formula  case  theory  remark  reaction threshold energy from thermochemistry at 0 K [eV]
electron-induced fragmentation of gas-phase HfO into O⁺, a neutral hafnium atom and 2 outgoing electrons  -  ωB97M-V//ωB97X-D3(BJ)  not checked against measurements; includes a large, rough spin-orbit shift; an atom's spin-orbit lowering may be too small  21.99
the gas-phase dissociative electron attachment e⁻ + SiF3(SH) → SiF2(SH) + F⁻  -  ωB97M-V//ωB97X-D3(BJ)  not checked against measurements  3.53
gas-phase dissociative electron attachment e⁻ + Si(nPr)F3 → Si(nPr)F2 + F⁻  -  r²SCAN-D4//ωB97X-D3(BJ)  not checked against measurements  3.60
fragmentation of a free In(CF3) molecule into In⁺ + CF3⁻ by inelastic electron scattering  -  B2GP-PLYP-D3(BJ)//ωB97X-D3(BJ)  not checked against measurements  6.50
the gas-phase dissociative electron attachment e⁻ + Ru(CO)3(CNMe) → Ru(CO)2(CNMe)⁻ + CO  CNMe: methyl isocyanide  r²SCAN-D4//ωB97X-D3(BJ)  not checked against measurements  0.48
the gas-phase ion-pair formation e⁻ + SiF3(dmae) → SiF2(dmae)⁺ + F⁻ + e⁻  dmae: 2-dimethylaminoethoxo  PBE0-D3(BJ)//ωB97X-D3(BJ)  not checked against measurements  8.23
gas-phase dissociative ionization e⁻ + GaH(NMe2)2 → GaH(NMe2)⁺ + NMe2 + 2 e⁻  -  PBE0-D3(BJ)//ωB97X-D3(BJ)  not checked against measurements  9.62
gas-phase dissociative ionization e⁻ + SiMe(OEt)3 → Si(OEt)3 + CH3⁺ + 2 e⁻  -  r²SCAN-D4//ωB97X-D3(BJ)  not checked against measurements  13.94
gas-phase dissociative electron attachment e⁻ + Hf(vinyl)Cl3 → Hf(vinyl)Cl2 + Cl⁻  -  PBE0-D3(BJ)//ωB97X-D3(BJ)  not checked against measurements  1.68
the gas-phase dissociative ionization e⁻ + Mo(NtBu)2Br → Mo(NtBu)Br⁺ + NtBu + 2 e⁻  -  ωB97M-V//ωB97X-D3(BJ)  not checked against measurements  11.57
gas-phase DI process e⁻ + MoF(OH) → 2e⁻ + MoF⁺ + OH  -  PBE0-D3(BJ)//ωB97X-D3(BJ)  not checked against measurements  12.12
gas-phase dissociative electron attachment e⁻ + InH(OEt) → InH⁻ + OEt  -  PBE0-D3(BJ)//ωB97X-D3(BJ)  not checked against measurements; a structure keeps a stray imaginary mode  1.35
gas-phase ion-pair formation e⁻ + RhCp(PF3) → Rh(PF3)⁺ + Cp⁻ + e⁻  -  r²SCAN-D4//ωB97X-D3(BJ)  not checked against measurements; a ground state's spin is unsure  9.04
gas-phase ion-pair formation e⁻ + InHMeCl → InMeCl⁺ + H⁻ + e⁻  -  PBE0-D3(BJ)//ωB97X-D3(BJ)  not checked against measurements  9.11
gas-phase dissociative ionization e⁻ + TiMeF3 → TiMeF2⁺ + F + 2 e⁻  -  PBE0-D3(BJ)//ωB97X-D3(BJ)  not checked against measurements  14.23
gas-phase dissociative electron attachment e⁻ + MoO2(OEt) → MoO(OEt)⁻ + O  -  ωB97M-V//ωB97X-D3(BJ)  not checked against measurements  5.16
gas-phase dissociative ionization e⁻ + C6H5Cl → C6H4Cl (SMILES Clc1[c]cccc1) + H⁺ + 2 e⁻  parent molecule: chlorobenzene  CCSD(T)//ωB97X-D3(BJ)  -  18.48
ionizing collision of an electron with a free RuCl2Br molecule producing RuClBr + Cl⁺ + 2e  -  CCSD(T)//ωB97X-D3(BJ)  not checked against measurements  15.34
ionizing collision of an electron with a free ReI2 molecule producing ReI + I⁺ + 2e  -  B2GP-PLYP-D3(BJ)//ωB97X-D3(BJ)  not checked against measurements; includes a large, rough spin-orbit shift; a ground state's spin is unsure  13.82
gas-phase electron-impact dissociative ionization e + MoF2Cl3 → MoFCl3⁺ + F + 2e  -  r²SCAN-D4//ωB97X-D3(BJ)  not checked against measurements  12.55
gas-phase electron-impact dissociative ionization e + Co(O)H → CoO⁺ + H + 2e  -  B2GP-PLYP-D3(BJ)//ωB97X-D3(BJ)  not checked against measurements  11.19
ionizing collision of an electron with a free ClO3F molecule producing ClO2F + O⁺ + 2e  -  B2GP-PLYP-D3(BJ)//ωB97X-D3(BJ)  not checked against measurements  15.64
gas-phase dissociative ionization e⁻ + TiCp(OH)3 → TiCp(OH)2⁺ + OH + 2 e⁻  -  PBE0-D3(BJ)//ωB97X-D3(BJ)  not checked against measurements  10.60
Br⁻ production by DEA to gas-phase SnCl3Br with SnCl3 as the neutral fragment  -  ωB97M-V//ωB97X-D3(BJ)  not checked against measurements  -0.28
dissociative electron capture by gaseous AuBr3 to give AuBr2⁻ and atomic bromine  -  PBE0-D3(BJ)//ωB97X-D3(BJ)  not checked against measurements  -3.20
the gas-phase dissociative ionization e⁻ + Si2Cl6 → SiCl3⁺ + SiCl3 + 2 e⁻  -  B2GP-PLYP-D3(BJ)//ωB97X-D3(BJ)  not checked against measurements  11.14
electron ionization of gaseous CrF with loss of a neutral fluorine atom to leave Cr⁺ + 2e⁻  -  r²SCAN-D4//ωB97X-D3(BJ)  not checked against measurements  12.33
polar dissociation of an isolated ZrHCl molecule to ZrCl⁺ and H⁻ by electron impact  -  PBE0-D3(BJ)//ωB97X-D3(BJ)  not checked against measurements  8.99
gas-phase DI process e⁻ + Mo(C4H6)(CO)3 → 2e⁻ + Mo(C4H6)(CO)2⁺ + CO  ligand: butadiene  PBE0-D3(BJ)//ωB97X-D3(BJ)  not checked against measurements; a ground state's spin is unsure  9.11
gas-phase electron-impact dissociative ionization e + FeH2(CO)2 → FeH(CO)2⁺ + H + 2e  -  r²SCAN-D4//ωB97X-D3(BJ)  not checked against measurements; a ground state's spin is unsure; a structure keeps a stray imaginary mode  10.23
gas-phase DEA channel Nb(OH)3 + e⁻ → Nb(OH)2⁻ + OH  -  CCSD(T)//ωB97X-D3(BJ)  not checked against measurements; a ground state's spin is unsure; spin-contaminated  4.09
electron-induced fragmentation of gas-phase CoS into S⁺, a neutral cobalt atom and 2 outgoing electrons  -  B2GP-PLYP-D3(BJ)//ωB97X-D3(BJ)  not checked against measurements; the double hybrid and the other functionals disagree  13.35